At the PBE0-D3(BJ)//ωB97X-D3(BJ) level, the gas-phase abstraction Ru(cod)(CO)3 + NH2 → Ru(cyclo[CH2CH2CHCHCH2CHCHCH])(CO)3 + NH3 (cod: 1,5-cyclooctadiene) (remark: the same calculation in ωB97M-V missed its lab check on transition metals' reaction enthalpies) shows a reaction enthalpy at 298 K of -91.9 kJ/mol.
According to PBE0-D3(BJ)//ωB97X-D3(BJ), the vapor-phase silylation Pt(CH3)2(1,5-cod) + SiH2Cl2 → Pt(SiHCl2)(CH3)(1,5-cod) + CH4 (cod: 1,5-cyclooctadiene) (remark: not checked against measurements) has a transition-state enthalpy at 298 K (relative to the separated reactants, singlet path, step 2 of 2) of 26.9 kJ/mol.
At the r²SCAN+rVV10//rev-vdW-DF2 level, dissociation of adsorbed Si2H6 into 2 SiH3* on Si-terminated tetragonal MoSi2(112) precovered with 4.8 Cl atoms nm⁻² (slab area 1.24 × 10⁻¹⁴ cm² per cell) (remark: not checked against measurements; the surface itself rearranges; the layer rearranges into a higher form than its reference, and a lower one may exist) shows a reaction energy (each species adsorbed separately) of -0.50 eV.
According to DFT-PBEsol, a single Al adatom on bare TaC(100) (unreacted with the surface) (remark: the same calculation in r2SCAN+rVV10 missed its lab check) has a binding energy against the free atom (positive if bound) of 3.38 eV.
According to r²SCAN ΔSCF on r²SCAN+rVV10 geometries, an F atom (bonded to W, and to Co of the surface; F-W 1.94 Å, F-surface Co 2.14 Å; one of 2 alike) of intact adsorbed WF6 on adsorbate-free Co (0001) facet (coverage 1.19 × 10¹⁴ cm⁻²) (remark: not checked against measurements; partly dissociated, with a bond stretched by over 18%) has a core-level F 1s binding-energy shift (relative to F bonded to W in gaseous WF6, after adding the adsorbate-free surface's work function) of -4.08 eV, an initial-state part of the F 1s shift (relative to F bonded to W in gaseous WF6, after adding the adsorbate-free surface's work function) of -1.14 eV and a final-state (screening) part of the F 1s shift (relative to F bonded to W in gaseous WF6, after adding the adsorbate-free surface's work function) of -2.94 eV.
At the HSE06 ΔSCF on r²SCAN+rVV10 geometries level, a Cl atom (bonded to Al, and to Hf of the surface) of intact adsorbed AlMe2Cl on bare monoclinic-phase HfO2 (001) substrate (coverage 0.95 × 10¹⁴ cm⁻²) (remark: not checked against measurements; the surface is metastable, as it has a lower form; a bond of the surface opens) shows a core-level Cl 2p3/2 binding-energy shift (relative to Cl bonded to Al in gaseous AlMe2Cl) of -0.32 eV.
According to ωB97X-D3(BJ), the exit-channel complex of the gas-phase RuCl4 + AlH(CH3)2 → RuHCl3 + Al(CH3)2Cl ligand exchange (calculated as a singlet) (remark: spin-contaminated) has a Cl-Al distance (additional bond between the two reactants) of 2.29 Å, a Cl-Al Mayer bond order (additional bond between the two reactants) of 0.59, a total Hirshfeld charge on the first reactant's atoms of -0.07 e and a magnitude of the net spin population on the first reactant's atoms of 0.00.
At the r²SCAN+rVV10 level, Sc/P co-doped tetragonal Hf0.5Zr0.5O2 (P42/nmc) with 9.38% Sc and 9.38% P on the cation sites (σ = 0, single SQS configuration, Hf13Zr13Sc3P3O64) (remark: the tetragonal cell is distorted, and is tetragonal only on average; the cell is held, and may deform if free) shows an effective polar phonon frequency of 249 cm-1.
At the BEEF-vdW on rev-vdW-DF2 geometries level, an ordered monolayer of the aminosilane C12H29NSi (O-H* + R-SiMe2(NMe2) → O-SiMe2R* + HNMe2, R = octyl) on 4H-SiC(0001) with one OH on every top-layer Si atom (2.44 molecules/nm², 1 per cell) (remark: not checked against measurements; on the hexagonally stacked one of this polytype's two terraces) shows a reaction energy per molecule (from the uncoated surface and the gas, negative if favourable) of -0.24 eV.
According to PBE0-D3(BJ)/SMD//B3LYP-D4 with 12 explicit outer waters, Au(C2H3N3)(OH)(aq) + C2H2N3⁻ = Au(C2H2N3)2⁻ + H2O (ligand, in any protonation state: 1,2,4-triazole) (remark: the same calculation in ωB97M-V/SMD missed its lab check; the method's mean absolute error on like measurements is 3.3 log units) has a log10 of the binding constant at 25 °C of 13.0.
At the r²SCAN-D4//ωB97X-D3(BJ) level, an intermediate formed when W(CH3)6 undergoes gas-phase ligand exchange with AlH3 to yield WH(CH3)5 and AlH2(CH3) (spin singlet, original and newly formed bonds coexisting) (remark: not checked against measurements) shows an enthalpy at 298 K relative to the separated reactants of -111.6 kJ/mol.
According to optB88-vdW//rev-vdW-DF2, the reaction TaCl5* + Al* → TaCl4* + AlCl* on Al-terminated Al3Ta(110) precovered with 17.2 Al per nm² (slab area 1.4 × 10⁻¹⁴ cm² per cell) (remark: the same calculation in rev-vdW-DF2 missed its lab check on clean surfaces' barriers) has an energy of the transition state less that on the clean surface, both relative to the gas of 0.69 eV.